{"formula": "a-SiO2 functionalized with OH at 4.1 groups/nm²", "case": "C atom (in a molecule with no bond to the surface; bonded to 3 H and C; C-C 1.53 Å; one of 2 alike) of intact adsorbed Zr(NEtMe)4, surface coverage 0.69 nm⁻²", "xc": "PBEsol ΔSCF on r2SCAN+rVV10 geometries", "remark": "its lab check passed, but had no case like this; one small patch, and a learned potential made the glass; the surface is metastable, as it has a lower form; at best metastable, as a reacted form is lower", "core-level C 1s binding energy (from the vacuum level of the adsorbate-free surface, calibrated to one measured line) [eV]": 290.63}